Computed values

When Cd_Al at the (111) intrinsic stacking fault in aluminum (Al) (Fm-3m, No. 225) is calculated with RPBE on rescaled r2SCAN geometries (VASP) (remark: not checked against measurements), the ΔE$_{seg}$ (site adjacent to the fault plane, nearest position, negative = segregation favored) is -0.028 eV.
When Ru on Ti's site in rutile TiO2 (P42/mnm) is calculated with r²SCAN, the nearest-neighbour Ru–O distance, charge state -2 is 2.02 Å and the Ru displacement from the ideal lattice site, charge state -2 is 0.00 Å.
When tetrakis(tert-butoxo)hafnium adsorbed on bare W(110) (1.48 nm² cell) is calculated with r2SCAN+rVV10, the d$_{min}$(Hf_molecule–W_surface) is 2.77 Å, the d$_{min}$(O_molecule–W_surface) is 2.11 Å, the max. Δd/d$_0$ of the molecule's Hf-O bonds on adsorption is 15 % and the net molecular charge in the adsorbed state (Bader partitioning) is -0.73 e.
When the reaction Si-F + H2 → Si-H + HF of one molecule with one Si-F bond in fluorosilicate glass (SiOF) with 7% F (modelled as Si36F8O68) (at one 1.58 Å bond picked for a low product, with the attacked Si bonded to 1 F and 3 O, and the leaving F to 1 Si) is calculated with transition-state theory on r2SCAN+rVV10 (remark: not checked against measurements; the glass is a bond-switching model; no tunnelling or back reaction), the log₁₀ A (pre-exponential factor A in s⁻¹, with zero-point correction, 900 °C) is 11.3.
We ran r2SCAN + Boltzmann transport with a constant mean free path on Ca$_5$Pd$_2$ (C2/c, No. 15) (r2SCAN structure, axes b < c < a) (remark: not checked against measurements) and found that its relative resistivity change in a transverse magnetic field (orbital effect, averaged over three axes, B times mean free path of 100 T nm) is 4.9 %, its relative resistivity change in a transverse magnetic field (orbital effect, averaged over three axes, B times mean free path of 1000 T nm) is 100 %, its ordinary (orbital) longitudinal magnetoresistance averaged over three axes at a field–mean-free-path product of 100 T nm is 2.9 % and its ordinary (orbital) longitudinal magnetoresistance averaged over three axes at a field–mean-free-path product of 1000 T nm is 50 %.
When gaseous Ag(OH) (name: hydroxosilver) is calculated with ωB97X-D3(BJ), the internuclear separation R(Ag–O) is 2.014 Å.
When the fragmentation of gaseous RuI(CO)$_2$⁺ to Ru(CO)$_2$⁺ and a neutral I atom is calculated with ωB97M-V//ωB97X-D3(BJ) (remark: not checked against measurements), the energy change on dissociation at 0 K is 1.68 eV.
When an unsupported (100) nanosheet comprising 8 cationic layers of t-ZrO$_2$ (P42/nmc) (indexed on a 3.6 × 3.6 × 5.2 Å cell, with 1 HCl taken up on each face per 37 Å² cell) is calculated with one-shot HSE06 on r2SCAN+rVV10 orbitals and geometries (remark: not checked against measurements; sensitive to the arrangement of H; the k-mesh can miss a band edge), the electron affinity E$_{vac}$ − E$_C$ (bulk E$_C$, avg. of both faces) is 3.12 eV.
We ran transition-state theory on HSE06-D3(BJ)//r2SCAN+rVV10 on the reaction [C7H17NO2Si]H* + MoCl5 → [C7H17NO2Si]MoCl4* + HCl at a full inhibitor layer of (3-aminopropyl)triethoxysilane (bound by APTES + H* → SiC7H18NO2* + C2H6O; 1.4 per nm²), less one molecule per cell, on a-SiO$_2$ with an OH site density of 4.1 sites/nm² (1.45 nm² cell, gas at 10 Pa) (remark: not checked against measurements; an unconfirmed saddle; one patch of a glass that a learned potential made; the slab has a lower form; with estimated vibrations) and found that its log10 k$_{fwd}$ (k$_{fwd}$ in s⁻¹, adsorbed reactant) at 400 °C is 1.5.
We ran PBEsol ΔSCF on r2SCAN+rVV10 geometries on an O atom (bonded to C, and to Ru of the surface) of intact adsorbed HCOOH on Ru(0001)-(2×2) with 0.25 ML of O in hcp sites (coverage 0.99 per nm²) (remark: not checked against measurements) and found that its ΔE$_B$(O 1s) relative to C-bonded O in HCOOH gas with the surface's pre-adsorption work function added is -1.43 eV.
We ran r²SCAN on Cl on O's site in amorphous In-Ga-Zn oxide (In:Ga:Zn = 2:1:2) (at an O site originally bonded to Zn at 1.88 Å, Ga at 2.07 Å, In at 2.16 Å, In at 2.34 Å) (remark: a learned potential made the glass; not checked against measurements; one site in one model; in a larger cell the conduction band may take its electrons) and found that its transition level ε(-/+) measured down from the CBM is -0.85 eV.
We ran r2SCAN+rVV10 on Rh(111) with 25% of its top-layer atoms replaced by Mg (remark: the slab's magnetism may be an artefact; the added element's arrangement is assumed) and found that its vacuum work function is 4.75 eV.
When a (001)-oriented surface of gallium(III) oxide (Ga$_2$O$_3$) (C2/m, No. 12) (β-gallia-type structure, axes b < c < a, β = 104°, 17.0 Å slab, relaxed in the 1×1 cell, cut between atomic planes 0.71 Å apart, with O outermost on both sides, for the Ga atom 0.87 Å below the outermost atom) is calculated with r²SCAN (remark: may depend on the slab's thickness), the outward displacement from the ideal bulk position is -0.29 Å, the lateral displacement relative to the bulk-terminated position is 0.15 Å, the Bader charge is 1.91 e and the nearest Ga–O separation is 1.789 Å.
We ran B2GP-PLYP-D3(BJ)//ωB97X-D3(BJ) on the gas-phase dissociative ionization e⁻ + C6F12O → i-C3F7⁺ + CF3CF2CO + 2 e⁻ (parent molecule: perfluoro(2-methyl-3-pentanone)) (remark: this method's mean absolute error is over its lab check's limit) and found that its reaction threshold energy from thermochemistry at 0 K is 13.18 eV.
When CO adsorbed on Al-terminated θ-CuAl2(001) is calculated with optB88-vdW//rev-vdW-DF2 (remark: the same calculation in rev-vdW-DF2 missed its lab check), the adsorption energy E$_{ads}$ (negative = bound) is -0.87 eV and the E$_f$ [CH$_4$(g)/H$_2$O(g)/H$_2$(g) reference] is 1.76 eV.
We ran rev-vdW-DF2 on the band of the Si-H stretch of SiH bonded to two Cl and Ge (one mode per cell) at the reacting site after the step SiH2Cl2(g) → SiHCl2* + H* (at two bonded surface atoms (bare Ge and bare Ge)) on otherwise H-saturated Ge(110) surface (1.4 nm² cell) (remark: the product may have lower forms) and found that its ⟨d⟩ of the stretching bonds is 1.488 Å.